DFT results

We ran r2SCAN meta-GGA on Ga3Al2P4As [R3m] and found that its theoretical min. direct gap is 1.786 eV. We ran r2SCAN meta-GGA on Y2Ni4AlGe3 [P-4m2, #115] (+3% uniaxial strain along [100]) and found that its cell volume per atom is 15.9 A^3/atom. We ran r2SCAN meta-GGA on Ni2BrCl3 [P-1, #2] (P-1 order with 43% unlike pairs) (remark: doubtful: it includes the strain energy of another functional's geometry) and found that its E_form is -0.64 eV atom⁻¹. When Rb3TaCO8 [Cm] is calculated with HSE06 hybrid DFT, the crystal density is 4.088 g/cm³, the ⟨dNN⟩ is 1.776 Å, the unit-cell parameter a is 9.451 Å, the unit cell dimension b is 9.865 Å, the lattice constant c is 6.071 Å and the interaxial angle β in the conventional cell is 124.0 deg. We ran HSE06 hybrid DFT on scheelite cerium vanadate and found that its maximum atom-resolved spin moment is 0.930 μB. When AgSeO3 [P21/m, #11] is calculated with r2SCAN meta-GGA (remark: without LO-TO splitting), the maximum zone-center phonon frequency (no LO-TO splitting) is 809 1/cm. We ran r2SCAN meta-GGA on CoAu2In2 [P-3m1, #164] and found that its electronic DOS in a window of about ±0.2 eV centered on the Fermi energy is 0.543 states/eV per atom, its degree of spin polarisation around EF is -60.16 % and its maximum atom-resolved spin moment is 2.082 μB. We ran r2SCAN meta-GGA on TiPtGe [P4/nmm, #129] and found that its cell volume per atom is 18.5 A^3/atom. When TiMnIrGe [F-43m, #216] is calculated with DFT (PBEsol), the aggregate compressional wave velocity VP is 5.768 km/s, the aggregate shear-wave velocity VS is 3.042 km/s and the Debye characteristic temperature from elastic data is 429.6 K. We ran vdW-DF-C09 on Rh4Cu2In2BC [I4/mmm, #139] and found that its theoretical E_gap is 0.00 eV. When Ba3Ti2O7 [Imm2, #44] is calculated with MACE-MPA-0 (machine-learned potential), the E_form is -3.16 eV atom⁻¹. We ran PET-OMAD-S (machine-learned potential) on SrNa2S2 [P-3m1, #164] and found that its modulus of rigidity (Hill average) is 22.10 GPa, its polycrystalline Young's modulus (Hill) is 55.48 GPa, its c11 is 67.58 GPa, its c12 is 24.22 GPa, its c13 is 25.20 GPa and its c33 is 56.49 GPa. When chalcopyrite magnesium germanium arsenide (+2.4% biaxial strain in the (100) plane) is calculated with DFT (PBEsol), the reciprocal of the direction-averaged inverse hole effective mass is 0.127 mₑ, the energy relative to the unstrained structure is 6.248 meV atom⁻¹ and the ⟨σ∥⟩ (tension positive) is 1.672 GPa. When Zr3Si3N8 [R3, #146] is calculated with PET-OMat-S (machine-learned potential) (remark: without LO-TO splitting), the maximum zone-center phonon frequency (no LO-TO splitting) is 890 1/cm. When C10H2I2O2S2 [C2/c, #15] is calculated with rVV10, the theoretical E_gap is 0.54 eV. In the lab, unstrained CrSi2 (C40 type, P6222) shows a = 4.431 Å (298 K). In the lab, unstrained CrSi2 (hexagonal, P6222) shows a density of 4980 kg/m³, or 4.98 g/cm³. When hexagonal chromium disilicide (+1.5% biaxial strain in the (0001) plane) is calculated with HSE06 hybrid DFT, the unit-cell parameter a is 4.412 Å, the lattice constant c is 6.231 Å, the crystal density is 5.130 g/cm³, the ⟨dNN⟩ is 2.435 Å, the d_min(Cr–first shell) is 2.437 Å and the distance from chromium to the furthest atom in its first coordination sphere is 2.552 Å.